Q: What does r²SCAN+rVV10 give for a B atom (in BCl2; bonded to 2 Cl, and to O of the surface) of reacted BCl3 (split into BCl2HO (with OH from the slab, with no bond to the surface) and Cl (on Si)) on Si(100)(2×1) with 0.5 ML OH and 0.5 ML H paired on each dimer, with OH confined to one side of the row (coverage 0.85 per nm²) (remark: other products may be lower)?
A: The B-Cl bond length (min) is 1.76 Å, the maximum B–Cl bond length is 1.77 Å, the B–O bond length to the surface is 1.33 Å and the height above the topmost non-hydrogen atom of the adsorbate-free surface is 2.0 Å.

Task: estimate the rev-vdW-DF2 result for the elementary step RuCl2* → RuCl* + Cl* on the Ru/Si-terminated (110) surface of RuSi in the CsCl structure type.
Answer: d(Ru–Cl) at the transition state for the bond being cleaved 3.66 Å, rigid-slab imaginary frequency at the first-order saddle point, given as a positive number 37 1/cm, transition-state net Bader charge of the adsorbate -1.43 e and zero-point vibrational energy correction to the forward reaction barrier -0.02 eV